La2Sc (space group R32), (10-10) surface, 3.6 Å film by HSE => calculated energy gap 0.00 eV
ordered NbAs0.125P0.875 (space group Amm2, #38), substitutional S impurity at the P site (SP) (site 4 of 5), 1 in every 14 substituted by r²SCAN => substitution energy -0.33 eV
magnesium platinum gallium germanide Mg4Pt2GaGe, (11-20)-oriented film, roughly 11 angstroms thick, using the ordered phase's crystallographic axes by vdW-DF3-opt1 => electron work function 4.36 eV
scandium sulfide ScS (space group P63/mmc, #194), substitutional W impurity at the Sc site (WSc), 1 in every 18 substituted by r²SCAN-L (remark: doubtful: it includes the strain energy of another functional's geometry) => substitution energy 4.23 eV
intermetallic Ti2Co3Al3 (space group P4mm, #99), substitutional Si impurity at the Al site (SiAl) (12-fold site), 1 in every 12 substituted by HSE => substitution energy -0.27 eV
intermetallic PdPb2, (100)-oriented film, thickness ≈ 14 Å, Ge substituted for the outermost Pb by GGA-PBEsol => electron work function 4.54 eV
Zr2TiMoC4 (space group R3m) by LDA => average DOS within approximately ±0.4 eV of the Fermi level 0.296 states/eV per atom
zinc copper sulfide ZnCu3S4 (space group P-43m, #215) by GGA-PBEsol => K0 91 GPa
intermetallic Mg8Bi(100) surface (space group I4/mmm, #139), film thickness 19.4 Å by r²SCAN+SOC (remark: doubtful: it includes the strain energy of another functional's geometry) => specific surface energy 0.74 J m-2
lanthanum yttrium oxide LaYO3 (space group R-3, #148) by HSE => calculated energy gap 5.52 eV
intermetallic Ti3Al (space group I4/mmm, #139), neutral Ti vacancy (VTi) (site 1 of 2), in the titanium-rich limit, using a cell of 36 atoms by r²SCAN+rVV10 => E_f 2.67 eV
intermetallic V6CrRu5 (space group Immm, #71) by PET-OMat-S (machine-learned potential) => shear modulus (VRH average) 96.80 GPa, aggregate Young's modulus Y (VRH) 255.6 GPa, Poisson's ratio (Voigt–Reuss–Hill average) 0.320, aggregate compressional wave velocity VP 6.392 km s⁻¹, vt (polycrystal) 3.288 km s⁻¹, elastic Debye temperature θD 462.3 K
4Hb-TaSe2 (space group P63/mmc, #194), substitutional O impurity at the Se site (OSe) (site 2 of 2), 1 in every 24 substituted by rev-vdW-DF2 => substitution energy -2.07 eV
HgCd5S2Te4 (space group P3m1, #156), substitutional Bi impurity at the Te site (BiTe) (site 4 of 4), 1 in every 12 substituted by GGA-PBEsol => substitution energy 1.61 eV
intermetallic Mg3LaY2Ir3 (space group Amm2, #38) by GGA-PBEsol => lowest ω_opt(Γ) (< 0 if imaginary) 74.84 cm⁻¹
barium molybdenum oxide BaMoO4 (space group C2/c, #15), substitutional Ge impurity at the Mo site (GeMo), 1 in every 4 substituted by PBEsol+SOC => net spin magnetisation per cell 1.999 μB, maximum atom-resolved spin moment 0.470 μB, highest atom-resolved orbital moment mL in absolute value 0.002 μB